{"formula": "RuIrW2", "sg": "Cmmm, orthorhombic", "xc": "DFT (r2SCAN)", "volume per atom [Å^3/atom]": 14.8}
{"formula": "RhIrBaO6", "sg": "P312, trigonal", "case": "+1% uniaxial deformation along [0001], cell otherwise fixed", "xc": "hybrid DFT (HSE06)", "remark": "doubtful", "computed Eg [eV]": 0.49}
{"formula": "Al4Ga3P6As", "sg": "R3m, rhombohedral", "xc": "DFT (PBEsol)", "computed lowest direct band-gap energy E_dir [eV]": 1.484}
{"formula": "RhSr2", "sg": "Fm-3m, cubic", "xc": "DFT (PBEsol)", "volume per atom [Å^3/atom]": 31.1}
{"formula": "AuRb3Br2", "sg": "I4/mmm, tetragonal", "xc": "PET-OMat-S (machine-learned potential)", "lowest optical phonon frequency at Γ (imaginary shown as negative) [1/cm]": 19.83}
{"formula": "CaHOF", "sg": "R3m", "case": "+0.8% biaxial strain in the (0001) plane", "xc": "hybrid DFT (HSE06)", "computed Eg [eV]": 6.61}
{"formula": "Al2CuW3", "sg": "P2/m, monoclinic", "xc": "DFT (r2SCAN)", "D_calc [g/cm³]": 12.52, "average nearest-neighbor distance [angstrom]": 2.613, "cell parameter a [angstrom]": 4.947, "cell parameter along the b axis [angstrom]": 2.677, "c-axis length [angstrom]": 6.733, "cell angle beta (conventional cell) [degrees]": 95.81}
{"formula": "CuAuYSi2", "sg": "I-4m2, tetragonal", "xc": "DFT (PBEsol)", "C33 [GPa]": 235.5, "C44 [GPa]": 83.82, "intraband plasma frequency ωp (isotropic average) [eV]": 4.532, "ħω_p,ab [eV]": 4.717, "free-carrier plasma energy in the c direction [eV]": 4.139, "directionally averaged resistivity–mean free path product [10⁻¹⁶ Ω m²]": 19.73}
{"formula": "NiMoTi4", "sg": "P4/mmm, tetragonal", "xc": "DFT (r2SCAN)", "cell parameter a [angstrom]": 3.114, "c-axis length [angstrom]": 9.473, "D_calc [g/cm³]": 6.255, "average nearest-neighbor distance [angstrom]": 2.659, "average distance from Ni to its 8 nearest neighbors [angstrom]": 2.636}
{"formula": "half-Heusler IrZrSb", "case": "biaxially strained by -3.6% in the (001) plane", "xc": "DFT (PBEsol)", "volume per atom [Å^3/atom]": 20.0}
{"formula": "GaPSe4", "sg": "P-42c", "case": "at 0.5 GPa", "xc": "r2SCAN+D3(BJ)", "computed lowest direct band-gap energy E_dir [eV]": 1.794}
{"formula": "BiBa2I", "sg": "R-3m, rhombohedral", "xc": "PET-OMAD-S (machine-learned potential)", "lowest optical phonon frequency at Γ (imaginary shown as negative) [1/cm]": 50.70, "directionally averaged lattice thermal conductivity κL at 300 K [W/(m·K)]": 0.852, "lattice contribution to the thermal conductivity normal to the c axis at 300 K [W/(m·K)]": 0.962, "lattice thermal conductivity κL along c at 300 K [W/(m·K)]": 0.632, "average lattice thermal conductivity of the isotopically pure crystal at 300 K [W/(m·K)]": 0.852}